DFT results

r2SCAN+rVV10 gives a freestanding ZrO$_{2}$ membrane with (112) faces and 8 cation layers, derived from the tetragonal P42/nmc polymorph (indexed in a 3.6 × 3.6 × 5.2 Å basis, double-sided NH$_{3}$ adsorption, 3 per side per 37 Å² cell) (remark: the same calculation in HSE06 missed its lab check; it may have no barrier to the lower form; some molecules are loosely bound and turn easily; sensitive to the arrangement of H; only metastable; the k-mesh can miss a band edge) an IE from the bulk valence band edge (two-face mean) of 5.51 eV.

r2SCAN+rVV10 gives a free-standing (001) slab of polar orthorhombic (Pca21) Hf$_{0.5}$Zr$_{0.5}$O$_{2}$ with 2 cation layers (alternating hafnium and zirconium planes, polar c axis, oxygen replaced with fluorine in a 1:2 ratio, 2 O replaced for every 26 Å² of each face, faces designated by the polarization as cut) (remark: not checked against measurements; the film left that phase as it relaxed, and what it became depends on the search; the k-mesh can miss a band edge) a surface ionization energy at the positive end of the polarization of 7.91 eV, an ionisation energy I of the surface with negative bound charge of 7.91 eV, an EA of the positively polarized surface of 3.12 eV, an electron affinity of the negative polar surface of 3.12 eV and a computed E$_{gap}$ (counting any surface states) of 4.8 eV.

one-shot HSE06 on r2SCAN+rVV10 orbitals and geometries predicts that a free-standing (110) film of 2 cation layers cut from tetragonal (P42/nmc) HfO2 (indexed on a 3.6 × 3.6 × 5.2 Å cell, in-plane lattice relaxed, with areas as cut, bare, held to its symmetry) (remark: not checked against measurements; the film left that phase as it relaxed, and what it became depends on the search; the k-mesh can miss a band edge) has an IP (average of both sides) of 6.75 eV, a depth of the conduction band minimum below the vacuum level, averaged over both faces of 3.18 eV and a computed E$_{gap}$ (counting any surface states) of 3.6 eV.